Calculated properties

Crystal, Symmetry, Case, Theory, Remark, Result
Fe2BiSbO8, Immm, under uniaxial strain of +1.6% in the [100] direction, SevenNet-0 (machine-learned potential), -, "energy relative to the unstrained cell 1.874 meV/atom; uniaxial stress, positive in tension 3.077 GPa"
ordered CdS0.25Se0.75, Pm, "(001) biaxial strain, ε∥ = +1.6%, ε⊥ = 0", PBEsol, -, "energy relative to the unstrained cell 5.030 meV/atom; mean in-plane stress, positive in tension 1.790 GPa"
rock-salt PbSe, Fm-3m, "(110) biaxial strain, ε∥ = +2.4%, ε⊥ = 0", PET-OMAD-S (machine-learned potential), -, "energy relative to the unstrained cell 10.58 meV/atom; mean in-plane stress, positive in tension 2.341 GPa"
SiP, P-3m1, -0.5% isotropic strain within the (0001) plane, rev-vdW-DF2, -, "energy relative to the unstrained cell 0.626 meV/atom; mean in-plane stress, positive in tension -0.940 GPa"
SiCN2, Pmn21, +2% isotropic strain within the (001) plane, MACE-MPA-0 (machine-learned potential), -, "energy relative to the unstrained cell 9.319 meV/atom; mean in-plane stress, positive in tension 7.813 GPa"
CsPbInCl6, P312, under uniaxial strain of -0.8% in the [11-20] direction, MACE-MPA-0 (machine-learned potential), -, "energy relative to the unstrained cell 0.092 meV/atom; uniaxial stress, positive in tension -0.091 GPa"
Ba2BiTaO6, R-3, +1% biaxial strain in the (10-10) plane, r2SCAN, -, "energy relative to the unstrained cell 0.298 meV/atom; mean in-plane stress, positive in tension 1.178 GPa"
Sr2CaPbTe4, P2/m, "[001] axis strained by +1.5%, remaining dimensions unchanged", PBEsol, -, "energy relative to the unstrained cell 1.589 meV/atom; uniaxial stress, positive in tension 0.975 GPa"
zinc-blende ZnS, F-43m, -1% biaxial strain in the (111) plane, PBEsol, -, "energy relative to the unstrained cell 2.175 meV/atom; mean in-plane stress, positive in tension -1.660 GPa"
AlN, F-43m, "[110] axis strained by -3%, remaining dimensions unchanged", optB88-vdW, -, "energy relative to the unstrained cell 12.61 meV/atom; uniaxial stress, positive in tension -13.05 GPa"
AgInSe2, R-3m, -0.75% isotropic strain within the (11-20) plane, MACE-MPA-0 (machine-learned potential), -, "energy relative to the unstrained cell 0.720 meV/atom; mean in-plane stress, positive in tension -0.678 GPa"
NaDyS2, R-3m, "(11-20) biaxial strain, ε∥ = +2%, ε⊥ = 0", MACE-MPA-0 (machine-learned potential), -, "energy relative to the unstrained cell 5.475 meV/atom; mean in-plane stress, positive in tension 1.826 GPa"
Ta3Pd2, I4/mmm, +2% biaxial strain in the (001) plane, PBEsol, doubtful, energy relative to the unstrained cell 11.79 meV/atom
SnSi2Ge3, Cm, "(001) biaxial strain, ε∥ = +2%, ε⊥ = 0", r2SCAN, -, "energy relative to the unstrained cell 9.991 meV/atom; mean in-plane stress, positive in tension 3.242 GPa"
zinc-blende MgSe, F-43m, +2.4% biaxial strain in the (001) plane, WC, -, "energy relative to the unstrained cell 3.902 meV/atom; mean in-plane stress, positive in tension 0.943 GPa"
Mn2CoSn, F-43m, "(111) biaxial strain, ε∥ = +2%, ε⊥ = 0", MACE-MPA-0 (machine-learned potential), -, "energy relative to the unstrained cell 10.02 meV/atom; mean in-plane stress, positive in tension 5.527 GPa"
InGa6P7, R3m, -2% isotropic strain within the (0001) plane, PBEsol, -, "energy relative to the unstrained cell 9.882 meV/atom; mean in-plane stress, positive in tension -3.916 GPa"
BiTeF, P63mc, -2% isotropic strain within the (0001) plane, AM05, -, "energy relative to the unstrained cell 5.622 meV/atom; mean in-plane stress, positive in tension -1.639 GPa"
Zn4SeS2Te, I-4, -1% biaxial strain in the (100) plane, r2SCAN, -, "energy relative to the unstrained cell 1.201 meV/atom; mean in-plane stress, positive in tension -0.870 GPa"
VNbMoP3, R3, -0.8% isotropic strain within the (0001) plane, SevenNet-0 (machine-learned potential), -, "energy relative to the unstrained cell 1.073 meV/atom; mean in-plane stress, positive in tension -1.477 GPa"
ordered Mg0.4Cd0.6Se, I-4m2, +1% isotropic strain within the (001) plane, PET-OMat-S+D3(BJ) (machine-learned potential), -, "energy relative to the unstrained cell 0.662 meV/atom; mean in-plane stress, positive in tension 0.385 GPa"
half-Heusler TaFeSb, F-43m, +0.8% isotropic strain within the (111) plane, MS1, -, "energy relative to the unstrained cell 2.114 meV/atom; mean in-plane stress, positive in tension 2.535 GPa"
Hg2GeSiAs4, I-4, under uniaxial strain of -2% in the [001] direction, PBEsol, -, "energy relative to the unstrained cell 1.441 meV/atom; uniaxial stress, positive in tension -0.920 GPa"
ordered LaAl0.25Ga0.75, Cm, +1% isotropic strain within the (001) plane, CHGNet 0.3.0 (machine-learned potential), doubtful: it relaxed to a cell whose proportions differ from the given one's by over 8%, "energy relative to the unstrained cell 0.702 meV/atom; mean in-plane stress, positive in tension 0.352 GPa"
rock-salt ZrN, Fm-3m, +2.4% uniaxial strain along [001], PET-OMat-S (machine-learned potential), -, "energy relative to the unstrained cell 8.474 meV/atom; uniaxial stress, positive in tension 8.998 GPa"
CuPt-ordered GaP0.5As0.5, -, -0.5% isotropic strain within the (0001) plane, r2SCAN, -, "energy relative to the unstrained cell 0.732 meV/atom; mean in-plane stress, positive in tension -0.962 GPa"
Mg4Cd2TeSe5, P1, under uniaxial strain of +1% in the [001] direction, r2SCAN, -, "energy relative to the unstrained cell 0.406 meV/atom; uniaxial stress, positive in tension 0.465 GPa"
Bi2Se2IBr, Pm, under uniaxial strain of +0.8% in the [001] direction, rVV10, -, "energy relative to the unstrained cell 0.203 meV/atom; uniaxial stress, positive in tension 0.236 GPa"
rutile GeO2, -, under uniaxial strain of -1% in the [110] direction, r2SCAN, -, "energy relative to the unstrained cell 1.366 meV/atom; uniaxial stress, positive in tension -4.760 GPa"
TeS2, C2, +4.5% shear strain between [001] and [010], PET-MAD-S 1.6+D3(BJ) (machine-learned potential), doubtful: it relaxed to a cell whose proportions differ from the given one's by over 8%, energy relative to the unstrained cell 5.680 meV/atom; shear stress 1.501 GPa
Bi2OS2, P4/nmm, -3% biaxial strain in the (110) plane, r2SCAN+D3(BJ), -, "energy relative to the unstrained cell 22.38 meV/atom; mean in-plane stress, positive in tension -5.944 GPa"
AgCuMgSnTe4, I-4, under uniaxial strain of -2% in the [001] direction, r2SCAN, -, "energy relative to the unstrained cell 1.107 meV/atom; uniaxial stress, positive in tension -0.548 GPa"